With r2SCAN, we obtain for an O atom (bonded to 3 Ga; 2.79 Å from the defect) at interstitial H (charge -1; as H on metal; nearest metals Ga at 1.6 Å, Ga at 2.5 Å, Ga at 2.9 Å, Ga at 3.0 Å and Ga at 3.2 Å) in amorphous Ga-Zn mixed oxide with a molar Ga-to-Zn ratio of 2:1 (remark: such values missed their lab check; a learned potential made the glass; usually not the lowest form at this charge) a C_Q(¹⁷O) of 5.87 MHz and an asymmetry parameter η of the electric field gradient tensor of 0.11.